{"formula": "amorphous indium gallium zinc oxide with an atomic ratio of In:Ga:Zn = 3:2:1", "case": "O atom (bonded to 3 In and 1 Ga; 3.25 Å from the defect) at an O vacancy with one H 6.8 Å away (charge +1; as H on metal; the missing O was bonded to 2 In, 1 Ga and 1 Zn; the metals nearest to the vacant site are Zn at 1.9 Å, In at 1.9 Å, Ga at 2.3 Å, In at 2.5 Å and In at 3.4 Å)", "xc": "DFT-r2SCAN", "remark": "not checked against measurements; a learned potential made the glass; includes a lasting rearrangement of the glass; without the cell's charged background, about 0.2 eV higher per unit of positive charge; with the core hole its sign may differ", "initial-state ΔBE(O 1s) vs. the O mean in the defect-free film [eV]": -0.07, "O 1s binding energy shift without final-state effects, relative to the same atom in the absence of the defect [eV]": 0.62}